Computed values

| Crystal | System | Theory | Remark | Hf 4f7/2 binding energy shift relative to the substrate peak [eV] |
|---|---|---|---|---|
| surface-hydroxylated m-HfO2(-111) (2.3 OH_t and 2.3 OH_br per nm²) | surface Hf atom (bonded to 6 O, and to F of the adsorbate; 1.5 Å below the adsorbate-free surface's top heavy atom; one of 2 alike) beside reacted F2 (split into 2 × F (on Hf)), surface coverage 0.76 nm⁻² | PBEsol ΔSCF on r²SCAN+rVV10 geometries | its lab check passed, but had no case like this; other products may be lower; less sure for a transition metal in a compound | 0.10 |